Calculations on a surface Hf atom (bonded to 6 O, and to 2 O of the adsorbate; 3.1 Å below the adsorbate-free surface's top heavy atom) beside reacted CF3COOH (split into C2F3O2 (on Hf) and H (on O)) on amorphous HfO2 surface at a coverage of 6.7 OH per nm² (adsorbate coverage of 0.84 per nm²) with r2SCAN ΔSCF on r2SCAN+rVV10 geometries (remark: its lab check passed, but had no case like this; one small patch, and a learned potential made the glass; other products may be lower; less sure for a transition metal in a compound) yield a hafnium 4f7/2 core-electron binding energy shift (ΔCEBE) from the same level in the substrate of 0.49 eV, a Hf 4f7/2 initial-state shift vs. the substrate line of 0.42 eV and a final-state contribution to the Hf 4f7/2 core-level shift relative to the substrate peak of 0.07 eV.